Simulation summary

Q: What does r2SCAN+rVV10 give for La2Pt5Zn5 (Pmmm)?
A: The near-Fermi-level density of states (DOS, window half-width ≈ 0.4 eV) is 0.435 states/eV per atom.

Q: What does DFT-PBEsol give for Cl10Li2PbSn3 (P1)?
A: The formation energy from the elements is -1.25 eV/atom.

Task: estimate the PET-OMat-S (machine-learned potential) result for a (010)-oriented CaIn2Ni2 surface (C2/m) (7.9 Å film).
Answer: surface energy 0.94 J m⁻²

Q: What does DFT-PBEsol give for the (110) surface of Ti2MoAu (P4/mmm) (6.8 Å film)?
A: The near-Fermi-level density of states (DOS, window half-width ≈ 0.2 eV) is 1.071 states/eV per atom.

Q: What does rVV10 give for aluminum incorporated on the gallium sublattice in AsGaInSb (Pmn21) (1 in 8) (remark: doubtful: it includes the strain energy of another functional's geometry)?
A: The substitutional energy is -0.28 eV.

Q: What does hybrid DFT (HSE06) give for the (10-10) surface of La3RhPt2Sn3 (P-62m) (19.7 Å film) (remark: doubtful: it includes the strain energy of another functional's geometry)?
A: The surface energy is 1.16 J m⁻².

Task: estimate the rVV10 result for a free-standing 2D crystal of SiTeV (P4/nmm) (3 layers).
Answer: work function 4.63 eV

Task: estimate the DFT-PBEsol result for MgSn4Te5 (C2/m).
Answer: calculated energy gap between occupied and unoccupied states 0.000 eV

Q: What does DFT-PBEsol give for a neutral In interstitial in SrMg6In6 (C2/m) (26-atom cell)?
A: The near-Fermi-level density of states (DOS, window half-width ≈ 0.4 eV) is 0.370 states/eV per atom.

Q: What does optPBE-vdW give for the (100) surface of Ta3Ge2 (P4/mbm) (6.8 Å film)?
A: The work function is 4.64 eV.

Q: What does DFT (r2SCAN) give for magnesium incorporated on the aluminum sublattice (site 2 of 3) in Al3AsGa2Sb4 (P1) (1 in 12)?
A: The a-axis length is 4.282 angstrom, the b-axis length is 6.082 angstrom, the c lattice constant is 11.39 angstrom, the mean distance between the dopant and its 4 nearest neighbours is 2.710 angstrom and the relative change in mean atomic volume is 0.579 %.

Q: What does DFT (r2SCAN) give for the neutral molybdenum self-interstitial in C2MoTa2V (P3m1) (24-atom cell)?
A: The maximum host-atom displacement Δr_max is 2.017 angstrom.

Q: What does DFT-PBEsol give for a (11-20)-oriented ErSe2Tl surface (R-3m) (4.1 Å film) (remark: doubtful: the smearing may have much effect on the result)?
A: The net magnetization is 0.74 μB/atom.

Q: What does DFT-PBEsol give for fluorine incorporated on the oxygen sublattice (next to 1 Cu and 2 W) in CuGaO8W2 (C2/c) (1 in 32)?
A: The substitutional energy is 0.56 eV.

Task: estimate the BEEF-vdW result for In8PAs7 (R3m).
Answer: formation energy from the elements -0.22 eV/atom

Q: What does DFT (r2SCAN) give for a (100)-oriented NSc3Si surface (P4/mbm) (9.1 Å film)?
A: The work function is 2.42 eV.

Task: estimate the hybrid DFT (HSE06) result for a (10-10)-oriented S2SeZn3 surface (P31m) (5.8 Å film).
Answer: calculated energy band gap 3.66 eV

Q: What does hybrid DFT (HSE06) give for a (110)-oriented Au4BiPd5 surface (P4/mmm) (4.7 Å film)?
A: The near-Fermi-level density of states (DOS, window half-width ≈ 0.2 eV) is 0.340 states/eV per atom.

Q: What does DFT (r2SCAN) give for a (100)-oriented AgCuNiSn surface (Ama2) (8.7 Å film)?
A: The near-Fermi-level density of states (DOS, window half-width ≈ 0.2 eV) is 0.439 states/eV per atom.

Q: What does AM05 give for As substituting for Ge (site 3 of 7) in Sn3Ge7Si2 (Cm) (1 in 21) (remark: doubtful: it includes the strain energy of another functional's geometry)?
A: The substitutional energy is 0.37 eV.

Task: estimate the MACE-MPA-0 (machine-learned potential) result for neutral interstitial lithium in CsF6KSe (P312) (27-atom cell, from the pure elements).
Answer: formation enthalpy -0.49 eV

Q: What does DFT-PBEsol give for InLaPo2 (Amm2)?
A: The formation energy from the elements is -0.91 eV/atom.

Q: What does hybrid DFT (HSE06) give for Mn substituting for Fe in Ni3Fe (P63/mmc) (1 in 6)?
A: The near-Fermi-level density of states (DOS, window half-width ≈ 0.4 eV) is 0.240 states/eV per atom, the spin polarization P close to the Fermi level is -19.70 %, the total magnetization of the cell is 34.17 μB and the highest spin magnetic moment among all atomic sites is 3.923 μB.

Q: What does DFT (r2SCAN) give for a (100)-oriented Al2GeMgN4 surface (I-42m) (9.0 Å film)?
A: The conduction band minimum below the vacuum level is 5.83 eV.